Simulation summary

At the r2SCAN with semicore states level, an O atom (bonded to 2 In and 2 Zn at 2.00 to 2.35 Å) in a-InGaZnO$_{4}$ (low density, 5.53 g/cc) (quenched, defect-free, sample ID 1) (remark: such values missed their lab check; a learned potential made the glass; the sign means little, as η is near 1) shows a C_Q (e²qQ/h) of ¹⁷O of -2.06 MHz.